Within r²SCAN+U, CsCuMoO4 (I-4) is found to have a density ρ of 4.08 g/cm3 and a decomposition energy ΔEd (compound minus competing phases) of 37 meV/atom. Ca3AlGe2 (001) (Pnma) was studied in r2SCAN meta-GGA, where its surface energy σ equals 0.7 J/m^2. CsCuCl2 (I4/mcm) was studied in r2SCAN meta-GGA, where its modulus of rigidity equals 6 GPa and its elastic modulus (E) equals 15 GPa. Within r2SCAN meta-GGA, the (210) surface of ZrIr (Pnma) is found to have a vacuum work function of 4.1 eV. Within r2SCAN meta-GGA, LaCo2Ga5 (P4/mmm) is found to have a density ρ of 7.31 g/cm3, a cohesive energy per atom of 3.77 eV/atom and a N(EF) of 0.539 per eV per atom. MnP-type CoP (001) was studied in r2SCAN meta-GGA, where its vacuum work function equals 5.1 eV. Within r2SCAN meta-GGA, Nb3WOs (R-3m) is found to have a cell volume per atom of 17 A^3/atom. Nb2Ge (Pnma) was studied in r2SCAN meta-GGA, where its E_f equals -0.5 eV/atom. Within r2SCAN meta-GGA, CsSc2Si2Te2 (P-3m1) is found to have a magnetic moment of 0.0 μB per atom. Nb4MnAlSi2 (I4/mcm) (compare: mixture) was studied in DFT-LDA, where its volume in the local-density approximation equals 14.82 A^3/atom, its LDA formation energy equals -0.456 eV/atom and its largest atomic magnetic moment in the local density approximation equals 1.61 μB. Within r²SCAN+rVV10, Ba2ScInTeSe4 (Cmc2_1) is found to have a magnetic moment of 0.0 μB per atom. CsPd2Rh2O8 (100) (C2/m) was studied in r2SCAN meta-GGA, where its vacuum work function equals 4.7 eV.